Computed values

Formula & Space group & Functional & Remark & CBM effective mass [mₑ] \\
\hline
rhombohedral Mg$_5$S$_4$Se & R3m, no. 160 & PBEsol+D3 & - & 0.23 \\
trigonal Zn$_3$Se$_2$Te & P3m1, no. 156 & r2SCAN+SOC & - & 0.12 \\
AgAl3As2Se2 & P-4m2 & v2-sregTM & - & 0.16 \\
trigonal NaGeO$_6$I & P312, no. 149 & WC & - & 0.54 \\
ordered Rb0.5K1.5NaSb & P3m1 & r2SCAN+SOC & - & 0.16 \\
hexagonal BiTeF & P6$_3$mc, no. 186 & HSE06 & doubtful & 0.29 \\
Na2AgTlBr5Cl & P1 & LDA & doubtful: the gap is so narrow that the bands may be inverted & 0.37 \\
rhombohedral HgMg$_3$S$_4$ & R3m, no. 160 & r2SCAN+SOC & - & 0.23 \\